ThNi [Pnma, No. 62], Mn$_\text{Ni}$ defect (site 2 of 2), 1 in 16 by r2SCAN → lattice constant a 14.22 Å, lattice constant b 4.209 Å, lattice constant c 5.730 Å, mean distance from the doped site to its 9 nearest neighbours 2.898 Å, change in volume per atom -0.339 %
lead tin fluoride [C222$_1$, No. 20], Al$_\text{Sn}$ defect, 1 in 4 by PBEsol → lattice constant a 7.227 Å, lattice constant b 7.298 Å, lattice constant c 7.807 Å, mean distance from the doped site to its 4 nearest neighbours 1.706 Å, change in volume per atom -2.229 %
1T-SnSSe, two-dimensional crystal, 2 layers by PBE+D3(BJ) → mean distance to the nearest neighbour 2.642 Å, height between the outermost atoms 9.002 Å, mean spacing of the layers 5.922 Å
ZrSSe [P1, No. 1], Al$_\text{Zr}$ defect (next to 3 S and 3 Se), 1 in 12 by rVV10 → substitution energy 2.9 eV